formula, symmetry, functional, result
Hf2ZrRh4Si4, Immm, DFT (r2SCAN), volume 15.4 Å³ per atom
In3ZnCa6, No. 11, DFT (r2SCAN), formation energy -0.42 eV per atom